DFT results

Compound	Space group	Method	Long-wavelength limit of the optical refractive index n_∞	Clamped-ion dielectric permittivity ε(∞)	n(589 nm)	Δn (long-wavelength limit)	Birefringence value (Δn) at λ = 589 nm	Direct-transition absorption onset at α = 1 × 10⁴ cm⁻¹ [eV]
PSe2	C2/m	r²SCAN+rVV10 shifted to the HSE06 gap	4.19	17.6	4.87	1.715	2.337	1.11